tetragonal SrPd2Si2 (P4/nmm) | HSEsol | volume per atom: 18.0 Å^3/atom
C6H12N2PdS4 (P-1), -2% biaxial strain in the (100) plane | HSE06+D3 | computed bandgap: 3.42 eV
tetragonal SnGeS4 (P-42c) | MACE-MPA-0 (machine-learned potential) | lowest zone-centre optic mode frequency (negative when imaginary): 62.49 1/cm
Cu2PbS2Te (Imm2), at 0.5 GPa | HSE06 hybrid DFT | density of states N(E) averaged over approximately EF ± 0.2 eV: 0.568 states/eV per atom
rhombohedral ScSb3Se6 (R-3m), ordering with R3m symmetry, 0% of pairs unlike | r2SCAN+rVV10 | volume per atom: 26.5 Å^3/atom
rhombohedral ZnAs2Te (R3m), +1% biaxial strain parallel to (0001) | HSE06+D3 | lattice constant a: 4.027 angstrom | cell length c: 21.32 angstrom | mass per unit volume: 5.702 g/cc | mean nearest-neighbor separation: 2.530 angstrom | minimum distance from As to its nearest neighbors: 2.462 angstrom | distance from As to its farthest first-shell neighbor: 2.592 angstrom
cubic Ca2ScNbO6 (Fm-3m) | SevenNet-l3i5 (machine-learned potential) | lowest zone-centre optic mode frequency (negative when imaginary): -217.8 1/cm
orthorhombic CrCu2 (Pnma) | DFT (PBEsol) (remark: not the ground state; doubtful) | volume per atom: 11.4 Å^3/atom
monoclinic Zn2MoO5 (C2) | HSE06 hybrid DFT | computed bandgap: 3.23 eV
CaCr2S4 (P2/m), spins parallel | TASK | largest single-site spin moment (m_max): 3.029 Bohr magnetons
trigonal Zr2Pt2Se5Te3 (P3m1), +2.4% biaxial strain parallel to (0001) | HSE06+D3(BJ) | density of states N(E) averaged over approximately EF ± 0.4 eV: 0.235 states/eV per atom
monoclinic NbPt2S4Te2 (C2/m) | HSE06+D3(BJ) | density of states N(E) averaged over approximately EF ± 0.2 eV: 0.257 states/eV per atom
orthorhombic Mn2CoPt (Cmmm), lattice fixed to that of Mn2CoNi | r2SCAN meta-GGA | density of states N(E) averaged over approximately EF ± 0.2 eV: 0.830 states/eV per atom | Fermi velocity averaged over the Fermi surface: 3.495 10⁵ m/s | near-EF spin polarization: -7.73 %
orthorhombic Ag2ZnGeSe3Te (Amm2) | WC | density of states N(E) averaged over approximately EF ± 0.4 eV: 0.271 states/eV per atom
MgHg3S4 (R3m), +1% uniaxial strain along [1-100] | TM | volume per atom: 25.0 Å^3/atom
delafossite YCuO2 (R-3m), -2.4% biaxial strain parallel to (10-10) | GW (G0W0@PBE) | computed lowest direct band-gap energy E_dir: 3.765 eV
tetragonal Rb2BaSiSe4 (I-42m) | DFT (PBEsol) | ΔEf: -1.11 eV atom⁻¹
monoclinic Ag2ZnSiSSe3 (Cm) | MACE-MPA-0 (machine-learned potential) | ΔEf: -0.40 eV atom⁻¹
B2 IrAl (Pm-3m), +0.75% biaxial strain in the (111) plane | DFT-LDA | volume per atom: 13.2 Å^3/atom
tetragonal CoAu2Al2 (I4/mmm) | DFT (PBEsol) | volume per atom: 15.1 Å^3/atom
tetragonal Hf2OCl5 (I4/mmm), +2% biaxial strain parallel to (001) | r2SCAN meta-GGA | (001) out-of-plane strain: -0.487 %
trigonal Fe3Ni2 (P-3m1) | EAM (force field) | elastic stiffness constant C44: 5.90 GPa | ν_VRH: 0.429 | vL (polycrystal): 4.351 km/s | polycrystalline transverse sound velocity: 1.536 km/s | θD from elastic constants: 218.7 K
SbO2IF8 (P21/c), at 8 GPa | rVV10 (remark: without LO-TO splitting) | highest phonon wavenumber at q = 0 (without LO–TO splitting): 774 1/cm
tetragonal MgPt4Zn3 (I4/mmm), -2.4% biaxial strain parallel to (100) | PET-OMAD-S (machine-learned potential) | E_strain: 12.74 meV/atom | mean in-plane stress (negative in compression): -6.240 GPa